Calculations on the (001) orthorhombic TiTa2Ge2Si4 surface (C222) (6.7 Å film) with PET-MAD-S 1.6 (machine-learned potential) yield a surface energy of 2.38 J/m2.

With DFT-PBEsol, we obtain for the (110) CsCl-type YAg surface (10.1 Å film) a surface energy of 1.12 J/m2.

With MACE-MPA-0 (machine-learned potential), we obtain for the (010) orthorhombic W3GeSi5 surface (Fmm2) (13.7 Å film) a surface energy of 2.00 J/m2.

Calculations on the (001) surface of B20 CoSi (P213) (8.8 Å film) with DFT-PBE (remark: doubtful: it includes the strain energy of another functional's geometry) yield a surface energy of 1.87 J/m2.

Calculations on the (100) surface of TiIrO4 (Cmmm) (9.6 Å film) with vdW-DF-cx yield a surface energy of 1.76 J/m2.

Calculations on the (11-20) surface of Mo3CrN4 (P-6m2) (4.2 Å film) with DFT (LDA) (remark: doubtful: it includes the strain energy of another functional's geometry) yield a surface energy of 2.93 J/m2.

Calculations on the (10-10) aluminium nitride surface (10.8 Å film) with DFT-PBE yield a surface energy of 2.13 J/m2.

Calculations on the (100) orthorhombic zinc tin nitride surface (Pca2_1) (14.8 Å film) with DFT (r2SCAN) (remark: doubtful: it includes the strain energy of another functional's geometry) yield a surface energy of 1.33 J/m2.

With PET-OMAD-S (machine-learned potential), we obtain for the (001) α-cristobalite silicon dioxide surface (5.3 Å film) a surface energy of 2.03 J/m2. In experiments on SiO2 (amorphous), the mean surface energy is 0.259 J/m² (296 K, surface enthalpy, dried precipitated silica gel, heat of solution calorimetry).

Calculations on the (101) surface of ThCr2Si2-type SrCo2P2 (I4/mmm) (7.1 Å film) with DFT-PBEsol yield a surface energy of 1.28 J/m2.

Calculations on the (11-20) hexagonal lanthanum copper oxysulfide surface (P-6m2) (4.0 Å film) with DFT-PBE yield a surface energy of 0.30 J/m2.

Calculations on the (010) monoclinic Te2GeO6 surface (P2_1/c) (10.3 Å film) with PET-OMAD-S (machine-learned potential) yield a surface energy of 0.55 J/m2.

Calculations on the (100) monoclinic Ag2Mo3 surface (C2/m) (20.4 Å film) with r2SCAN+SOC (remark: doubtful: it includes the strain energy of another functional's geometry) yield a surface energy of 2.65 J/m2.

With DFT (LDA), we obtain for the (010) cotunnite-type calcium dihydride surface (Pnma) (3.5 Å film) (remark: doubtful: it includes the strain energy of another functional's geometry) a surface energy of 0.72 J/m2.

With MACE-MPA-0+D3(BJ) (machine-learned potential), we obtain for the (11-20) rhombohedral AlInO3 surface (R3c) (5.2 Å film) a surface energy of 1.46 J/m2.

With EAM (force field), we obtain for the (001) surface of TaNi3 (Pmmn) (9.0 Å film) a surface energy of 2.72 J/m2.

Calculations on the (0001) trigonal RhPt2 surface (P-3m1) (20.4 Å film) with DFT-PBEsol (remark: doubtful: it includes the strain energy of another functional's geometry) yield a surface energy of 1.76 J/m2.

Calculations on the (0001) 2H-elemental silver surface (12.1 Å film) with EAM (force field) yield a surface energy of 0.91 J/m2. As measured, Ag (Fm-3m) has a mean surface energy of 1.14 J/m² (crystal-vapor).

With DFT-PBEsol, we obtain for the (100) high-temperature Ir2LaSi2 surface (6.3 Å film) a surface energy of 1.73 J/m2.

Calculations on the (110) orthorhombic Cu2AgPt surface (Pmm2) (4.4 Å film) with WC (remark: doubtful: it includes the strain energy of another functional's geometry) yield a surface energy of 1.71 J/m2.

Calculations on the (10-10) trigonal stannic oxide surface (P3_121) (7.6 Å film) with SevenNet-l3i5 (machine-learned potential) yield a surface energy of 0.70 J/m2.

With DFT-PBE, we obtain for the (001) monoclinic GeSiO4 surface (P2_1/c) (4.7 Å film) (remark: doubtful: it includes the strain energy of another functional's geometry) a surface energy of 0.75 J/m2.

Calculations on the (100) orthorhombic In3PAsSb surface (Imm2) (4.3 Å film) with PET-OMAD-S (machine-learned potential) yield a surface energy of 0.45 J/m2.

With SevenNet-0 (machine-learned potential), we obtain for the (100) surface of HfTiO4 (P-421m) (9.5 Å film) a surface energy of 0.86 J/m2.